Relaxed structures from a DFT study of interstitial O at the Ga core of the Lomer edge dislocation in GaAs (F-43m)

They can include metastable forms and reference structures, such as a clean host or a free molecule. Learned potentials proposed many of the starting structures, and made any amorphous part.

The defect in the dipole's cell (As280Ga280O, charge -2), relaxed in r2SCAN:
561
Lattice="19.9079 -20.1493 -2.0116 19.9108 20.1493 1.9971 0 0 16.0337" pbc="T T T"
Ga 19.936 -17.999 -0.009
As 22.032 -16.56 -0.008
As 18.079 -16.487 -0.006
Ga 24.434 -12.29 -0.011
Ga 20.451 -12.238 -0.007
Ga 16.547 -12.139 -0.007
Ga 12.631 -11.979 -0.005
As 26.512 -10.901 -0.012
As 18.535 -10.75 -0.007
As 22.463 -10.806 -0.008
As 10.615 -10.672 -0.004
As 14.638 -10.676 -0.006
Ga 8.619 -6.678 -0.003
Ga 12.611 -6.677 -0.005
Ga 16.51 -6.561 -0.006
Ga 20.387 -6.475 -0.008
Ga 24.401 -6.469 -0.009
Ga 28.489 -6.4 -0.011
Ga 32.561 -6.401 -0.012
As 10.615 -5.381 -0.004
As 6.717 -5.221 -0.003
As 14.513 -5.221 -0.005
As 18.372 -5.039 -0.007
As 22.337 -5.028 -0.009
As 26.377 -4.982 -0.007
As 34.673 -4.981 -0.015
As 30.525 -4.882 -0.011
Ga 9.061 -1.218 -0.004
Ga 12.171 -1.218 -0.005
Ga 5.41 -0.826 -0.002
Ga 15.822 -0.827 -0.006
Ga 1.48 -0.74 0
Ga 19.753 -0.741 -0.008
Ga 23.762 -0.698 -0.006
Ga 37.289 -0.696 -0.016
Ga 27.805 -0.629 -0.011
Ga 33.243 -0.628 -0.011
O 10.616 -0.321 -0.002
As 19.543 -19.4 1.995
Ga 18.303 -15.079 1.999
Ga 22.254 -15.138 1.996
As 20.335 -13.655 1.999
As 24.341 -13.738 1.996
As 16.475 -13.514 1.998
Ga 18.539 -9.356 1.997
Ga 22.47 -9.361 1.997
Ga 26.509 -9.411 1.992
Ga 10.615 -9.329 2
Ga 14.631 -9.331 1.999
As 8.603 -8.015 2.002
As 12.626 -8.015 2.001
As 16.583 -7.931 1.998
As 20.481 -7.899 1.997
As 24.479 -7.931 1.995
As 28.509 -7.898 1.993
Ga 10.615 -4.025 1.972
Ga 6.824 -3.864 2.007
Ga 14.407 -3.865 2.004
Ga 18.188 -3.63 2.002
Ga 22.154 -3.596 1.997
Ga 26.245 -3.521 1.997
Ga 34.804 -3.52 1.99
Ga 30.525 -3.379 1.993
As 8.78 -2.526 2.022
As 12.45 -2.527 2.021
As 5.089 -2.223 2.008
As 16.141 -2.224 2.005
As 20.072 -2.148 1.999
As 24.079 -2.12 1.999
As 36.971 -2.118 1.989
As 28.229 -2.014 1.994
As 32.819 -2.014 1.993
Ga 8.161 1.893 1.995
Ga 13.072 1.893 1.993
Ga 4.04 2.102 2.005
Ga 17.193 2.103 1.998
Ga 21.204 2.149 1.999
Ga 25.111 2.216 1.995
Ga 35.939 2.216 1.992
Ga 28.789 2.673 1.997
Ga 32.26 2.672 1.99
As 10.616 3.076 1.99
As 6.232 3.472 2.009
As 15.001 3.472 2.006
As 19.109 3.589 2.002
As 23.061 3.662 1.996
As 26.768 3.934 1.996
As 34.281 3.933 1.991
As 30.524 4.271 1.993
Ga 8.602 7.705 2
Ga 12.632 7.705 1.999
Ga 16.707 7.859 2
Ga 20.689 7.912 1.996
Ga 24.593 8.011 1.997
Ga 28.51 8.17 1.994
As 10.617 9.227 2
As 14.629 9.248 2.001
As 18.677 9.344 1.997
As 22.605 9.4 1.997
As 26.502 9.473 1.995
Ga 24.631 13.589 1.995
Ga 16.741 13.681 1.999
Ga 20.755 13.675 1.997
As 18.805 15.122 1.998
As 22.769 15.11 1.995
Ga 19.944 -17.999 3.999
As 22.041 -16.564 3.998
As 18.084 -16.488 4.002
Ga 24.434 -12.287 4
Ga 20.451 -12.237 4.002
Ga 16.547 -12.138 4.002
Ga 12.63 -11.979 4.004
As 26.513 -10.9 3.997
As 22.463 -10.805 4.002
As 10.614 -10.671 4.004
As 14.638 -10.676 4.003
As 18.535 -10.749 4.002
Ga 8.632 -6.666 4.002
Ga 12.598 -6.665 4
Ga 16.51 -6.563 4.004
Ga 20.387 -6.475 4.002
Ga 24.401 -6.469 4
Ga 28.49 -6.4 3.998
Ga 32.561 -6.401 3.997
As 10.615 -5.349 3.992
As 6.716 -5.225 4.008
As 14.514 -5.225 4.006
As 18.371 -5.041 4.005
As 22.336 -5.028 4.001
As 26.377 -4.982 4.002
As 34.673 -4.981 3.994
As 30.525 -4.882 3.997
Ga 9.399 -1.229 4.012
Ga 11.833 -1.23 4.012
Ga 5.537 -0.824 4.006
Ga 15.694 -0.823 4.003
Ga 1.526 -0.739 4.008
Ga 19.706 -0.739 4.001
Ga 23.745 -0.697 4.002
Ga 37.307 -0.696 3.992
Ga 27.797 -0.628 3.998
Ga 33.25 -0.627 3.997
As 7.738 0.522 4.005
As 13.493 0.522 4.004
As 3.667 0.697 4.008
As 17.564 0.697 4.001
As 21.598 0.748 4.003
As 25.615 0.841 3.999
As 35.436 0.841 3.996
As 29.279 1.335 4.001
As 31.769 1.335 3.994
Ga 10.617 4.612 3.988
Ga 6.398 4.914 4.007
Ga 14.835 4.914 4.004
Ga 18.887 5.011 4.005
Ga 22.837 5.07 4
Ga 26.677 5.304 4.001
Ga 34.372 5.304 3.995
Ga 30.525 5.571 3.998
As 8.584 6.2 4.004
As 12.649 6.2 4.003
As 16.8 6.411 4.007
As 20.805 6.495 4.002
As 24.664 6.636 4.001
As 28.516 6.837 3.998
As 32.534 6.837 3.997
Ga 10.617 10.734 4.004
Ga 14.633 10.738 4.005
Ga 18.671 10.788 4.002
Ga 22.602 10.794 4.001
Ga 26.51 10.818 4
As 16.662 12.219 4.003
As 24.557 12.219 3.999
As 12.633 12.251 4.004
As 20.659 12.251 4.002
Ga 22.954 16.52 4.004
Ga 18.988 16.554 4.004
As 21.069 18.001 4.003
As 19.547 -19.4 6.003
Ga 18.305 -15.08 6.007
Ga 22.257 -15.141 6.003
As 20.338 -13.658 6.006
As 24.346 -13.743 6.002
As 16.476 -13.515 6.006
Ga 18.537 -9.356 6.006
Ga 22.469 -9.36 6.006
Ga 26.509 -9.411 6.001
Ga 10.615 -9.327 6.008
Ga 14.627 -9.328 6.006
As 8.606 -8.01 6.006
As 12.623 -8.01 6.005
As 16.582 -7.931 6.008
As 20.48 -7.898 6.006
As 24.479 -7.931 6.004
As 28.509 -7.897 6.002
Ga 10.615 -4.029 6.007
Ga 6.84 -3.859 6.01
Ga 14.392 -3.859 6.008
Ga 18.173 -3.622 6.006
Ga 22.146 -3.594 6.004
Ga 26.241 -3.52 6.005
Ga 34.808 -3.519 5.998
Ga 30.525 -3.377 6.002
As 8.791 -2.513 6.01
As 12.441 -2.514 6.01
As 5.112 -2.215 6.011
As 16.119 -2.214 6.008
As 20.059 -2.144 6.005
As 24.071 -2.119 6.007
As 36.979 -2.117 5.997
As 28.225 -2.013 6.002
As 32.823 -2.013 6.002
Ga 8.182 1.908 6.008
Ga 13.051 1.909 6.006
Ga 4.051 2.102 6.012
Ga 17.181 2.102 6.005
Ga 21.197 2.15 6.007
Ga 25.107 2.217 6.003
Ga 35.943 2.217 6
Ga 28.789 2.672 6.005
Ga 32.26 2.671 5.999
As 10.616 3.098 6.005
As 6.239 3.466 6.009
As 14.993 3.466 6.005
As 19.1 3.585 6.008
As 23.056 3.661 6.004
As 26.767 3.932 6.004
As 34.282 3.931 5.999
As 30.524 4.271 6.002
Ga 8.603 7.705 6.007
Ga 12.63 7.706 6.007
Ga 16.708 7.861 6.01
Ga 20.69 7.913 6.006
Ga 24.592 8.011 6.006
Ga 28.51 8.17 6.002
As 10.617 9.228 6.009
As 14.629 9.248 6.009
As 18.678 9.345 6.007
As 22.606 9.401 6.006
As 26.502 9.473 6.004
Ga 24.631 13.587 6.005
Ga 16.741 13.681 6.008
Ga 20.755 13.674 6.007
As 18.805 15.121 6.008
As 22.77 15.109 6.007
Ga 19.944 -17.999 8.007
As 22.041 -16.564 8.007
As 18.084 -16.488 8.01
Ga 24.434 -12.288 8.005
Ga 20.451 -12.237 8.009
Ga 16.545 -12.137 8.009
Ga 12.629 -11.978 8.012
As 26.513 -10.901 8.005
As 18.534 -10.75 8.009
As 22.463 -10.806 8.008
As 10.615 -10.669 8.013
As 14.636 -10.673 8.011
Ga 8.63 -6.672 8.014
Ga 12.6 -6.671 8.012
Ga 16.505 -6.56 8.011
Ga 20.382 -6.472 8.009
Ga 24.399 -6.468 8.007
Ga 28.489 -6.4 8.007
Ga 32.561 -6.401 8.005
As 10.615 -5.362 8.013
As 6.723 -5.222 8.014
As 14.507 -5.222 8.012
As 18.364 -5.036 8.01
As 22.332 -5.027 8.008
As 26.375 -4.982 8.01
As 34.675 -4.981 8.002
As 30.525 -4.883 8.006
Ga 9.398 -1.237 8.013
Ga 11.834 -1.237 8.013
Ga 5.546 -0.819 8.014
Ga 15.685 -0.819 8.011
Ga 1.532 -0.737 8.017
Ga 19.7 -0.738 8.009
Ga 23.741 -0.696 8.011
Ga 37.31 -0.695 8.001
Ga 27.795 -0.628 8.006
Ga 33.253 -0.627 8.005
As 7.747 0.527 8.014
As 13.485 0.527 8.012
As 3.673 0.698 8.016
As 17.559 0.699 8.009
As 21.594 0.749 8.011
As 25.613 0.842 8.007
As 35.439 0.842 8.004
As 29.279 1.334 8.009
As 31.769 1.334 8.003
Ga 10.617 4.622 8.013
Ga 6.403 4.906 8.014
Ga 14.83 4.906 8.011
Ga 18.884 5.008 8.012
Ga 22.835 5.07 8.008
Ga 26.677 5.304 8.009
Ga 34.373 5.303 8.003
Ga 30.525 5.571 8.006
As 8.584 6.202 8.013
As 12.649 6.202 8.012
As 16.795 6.406 8.013
As 20.802 6.492 8.009
As 24.663 6.635 8.009
As 28.516 6.837 8.007
As 32.534 6.837 8.005
Ga 10.617 10.735 8.013
Ga 14.633 10.738 8.014
Ga 18.672 10.79 8.01
Ga 22.603 10.794 8.01
Ga 26.514 10.821 8.006
As 16.662 12.219 8.012
As 24.559 12.219 8.009
As 12.633 12.252 8.013
As 20.661 12.252 8.011
Ga 22.969 16.527 8.009
Ga 18.996 16.556 8.011
As 21.083 18.005 8.01
As 19.543 -19.4 10.011
Ga 18.302 -15.079 10.014
Ga 22.254 -15.138 10.009
As 20.335 -13.656 10.013
As 24.341 -13.738 10.008
As 16.475 -13.514 10.013
Ga 18.538 -9.357 10.013
Ga 22.47 -9.362 10.012
Ga 26.508 -9.411 10.01
Ga 10.615 -9.327 10.018
Ga 14.627 -9.328 10.016
As 8.606 -8.01 10.021
As 12.624 -8.01 10.019
As 16.582 -7.932 10.014
As 20.48 -7.9 10.012
As 24.479 -7.931 10.011
As 28.509 -7.898 10.01
Ga 10.615 -4.028 10.018
Ga 6.84 -3.859 10.017
Ga 14.392 -3.859 10.015
Ga 18.173 -3.622 10.014
Ga 22.146 -3.594 10.012
Ga 26.241 -3.52 10.013
Ga 34.808 -3.519 10.006
Ga 30.525 -3.377 10.009
As 8.791 -2.513 10.015
As 12.441 -2.514 10.015
As 5.112 -2.214 10.017
As 16.119 -2.214 10.014
As 20.059 -2.144 10.013
As 24.071 -2.119 10.015
As 36.979 -2.117 10.004
As 28.225 -2.013 10.01
As 32.823 -2.013 10.009
Ga 8.182 1.908 10.019
Ga 13.051 1.908 10.018
Ga 4.052 2.102 10.021
Ga 17.181 2.102 10.014
Ga 21.196 2.149 10.015
Ga 25.107 2.217 10.011
Ga 35.943 2.217 10.008
Ga 28.789 2.672 10.013
Ga 32.26 2.671 10.006
As 10.616 3.097 10.021
As 6.239 3.466 10.02
As 14.993 3.466 10.017
As 19.1 3.585 10.016
As 23.056 3.661 10.012
As 26.767 3.932 10.012
As 34.282 3.931 10.007
As 30.524 4.271 10.01
Ga 8.603 7.705 10.019
Ga 12.63 7.705 10.019
Ga 16.708 7.861 10.015
Ga 20.69 7.913 10.012
Ga 24.595 8.013 10.013
Ga 28.511 8.171 10.01
As 10.617 9.228 10.017
As 14.629 9.248 10.018
As 18.678 9.344 10.012
As 22.606 9.4 10.013
As 26.504 9.476 10.011
Ga 24.637 13.59 10.012
Ga 16.743 13.682 10.016
Ga 20.759 13.677 10.014
As 18.809 15.123 10.015
As 22.777 15.113 10.013
Ga 19.936 -17.999 12.015
As 22.032 -16.56 12.012
As 18.078 -16.487 12.018
Ga 24.434 -12.29 12.015
Ga 20.451 -12.238 12.018
Ga 16.547 -12.139 12.017
Ga 12.63 -11.979 12.02
As 26.512 -10.901 12.014
As 22.463 -10.806 12.017
As 10.614 -10.671 12.021
As 14.638 -10.676 12.019
As 18.535 -10.75 12.017
Ga 8.632 -6.666 12.025
Ga 12.598 -6.665 12.023
Ga 16.51 -6.563 12.018
Ga 20.387 -6.476 12.015
Ga 24.401 -6.469 12.015
Ga 28.49 -6.4 12.014
Ga 32.561 -6.401 12.013
As 10.615 -5.349 12.033
As 6.717 -5.225 12.019
As 14.514 -5.225 12.017
As 18.371 -5.041 12.015
As 22.336 -5.029 12.015
As 26.376 -4.982 12.017
As 34.673 -4.982 12.009
As 30.525 -4.882 12.014
Ga 9.399 -1.229 12.014
Ga 11.833 -1.23 12.013
Ga 5.537 -0.824 12.022
Ga 15.694 -0.823 12.019
Ga 1.526 -0.739 12.025
Ga 19.706 -0.739 12.017
Ga 23.745 -0.697 12.019
Ga 37.307 -0.696 12.009
Ga 27.797 -0.628 12.014
Ga 33.25 -0.628 12.013
As 7.739 0.523 12.022
As 13.493 0.522 12.02
As 3.667 0.697 12.024
As 17.564 0.698 12.018
As 21.598 0.748 12.019
As 25.615 0.841 12.015
As 35.436 0.841 12.012
As 29.279 1.335 12.017
As 31.769 1.335 12.011
Ga 10.617 4.612 12.037
Ga 6.398 4.914 12.022
Ga 14.835 4.914 12.018
Ga 18.888 5.011 12.019
Ga 22.837 5.071 12.016
Ga 26.678 5.305 12.016
Ga 34.372 5.304 12.011
Ga 30.525 5.571 12.014
As 8.584 6.2 12.023
As 12.649 6.2 12.022
As 16.8 6.411 12.018
As 20.805 6.494 12.016
As 24.664 6.636 12.016
As 28.517 6.837 12.014
As 32.534 6.837 12.013
Ga 10.617 10.734 12.022
Ga 14.633 10.738 12.022
Ga 18.671 10.788 12.017
Ga 22.603 10.793 12.017
Ga 26.513 10.821 12.017
As 16.662 12.219 12.019
As 24.558 12.218 12.015
As 12.633 12.251 12.021
As 20.66 12.25 12.016
Ga 22.969 16.527 12.016
Ga 18.996 16.556 12.019
As 21.083 18.005 12.017
As 19.51 -19.396 14.02
Ga 18.303 -15.08 14.023
Ga 22.254 -15.14 14.019
As 20.336 -13.657 14.022
As 24.343 -13.743 14.019
As 16.475 -13.514 14.022
Ga 18.538 -9.357 14.022
Ga 22.47 -9.361 14.021
Ga 26.508 -9.411 14.018
Ga 10.615 -9.329 14.026
Ga 14.631 -9.331 14.023
As 8.603 -8.015 14.025
As 12.626 -8.015 14.023
As 16.583 -7.931 14.023
As 20.481 -7.899 14.021
As 24.479 -7.931 14.02
As 28.509 -7.898 14.018
Ga 6.824 -3.864 14.021
Ga 14.407 -3.864 14.019
Ga 18.188 -3.63 14.018
Ga 22.154 -3.596 14.019
Ga 26.245 -3.522 14.021
Ga 34.804 -3.52 14.014
Ga 30.525 -3.379 14.018
As 8.781 -2.526 14.004
As 12.45 -2.527 14.003
As 5.09 -2.223 14.02
As 16.142 -2.223 14.017
As 20.072 -2.148 14.019
As 24.079 -2.12 14.023
As 36.971 -2.119 14.012
As 28.229 -2.014 14.018
As 32.819 -2.014 14.017
Ga 8.16 1.893 14.032
Ga 13.073 1.893 14.03
Ga 4.039 2.102 14.027
Ga 17.193 2.102 14.021
Ga 21.204 2.149 14.023
Ga 25.112 2.216 14.02
Ga 35.939 2.216 14.017
Ga 28.789 2.673 14.021
Ga 32.259 2.672 14.014
As 10.616 3.076 14.036
As 6.231 3.472 14.02
As 15.001 3.472 14.016
As 19.108 3.589 14.022
As 23.061 3.663 14.02
As 26.768 3.934 14.02
As 34.281 3.933 14.015
As 30.524 4.272 14.018
Ga 8.602 7.704 14.027
Ga 12.632 7.705 14.026
Ga 16.707 7.859 14.025
Ga 20.69 7.912 14.021
Ga 24.593 8.011 14.021
Ga 28.51 8.17 14.019
As 10.617 9.227 14.026
As 14.63 9.248 14.026
As 18.677 9.344 14.022
As 22.605 9.4 14.022
As 26.502 9.473 14.019
Ga 24.632 13.587 14.019
Ga 16.741 13.681 14.023
Ga 20.755 13.674 14.02
As 18.806 15.121 14.022
As 22.77 15.109 14.017
Ga 10.616 -4.026 14.053
As 7.508 0.584 16.03
As 13.724 0.584 16.028
As 3.581 0.713 16.033
As 17.651 0.713 16.026
As 21.631 0.752 16.028
As 25.629 0.842 16.024
As 35.423 0.843 16.021
As 29.28 1.337 16.026
As 31.767 1.336 16.019
Ga 10.616 4.612 16.03
Ga 6.4 4.905 16.031
Ga 14.833 4.905 16.028
Ga 18.887 5.008 16.029
Ga 22.837 5.07 16.025
Ga 26.677 5.304 16.025
Ga 34.372 5.303 16.02
Ga 30.525 5.571 16.023
As 8.584 6.198 16.03
As 12.649 6.198 16.029
As 16.797 6.406 16.029
As 20.804 6.493 16.026
As 24.663 6.636 16.026
As 28.516 6.836 16.023
As 32.534 6.837 16.022
Ga 10.617 10.734 16.03
Ga 14.634 10.738 16.03
Ga 18.671 10.788 16.026
Ga 22.602 10.794 16.026
Ga 26.51 10.818 16.023
As 16.662 12.219 16.027
As 24.558 12.219 16.024
As 12.633 12.251 16.03
As 20.659 12.251 16.026
Ga 22.954 16.519 16.021
Ga 18.988 16.554 16.026
As 21.07 18.001 16.024
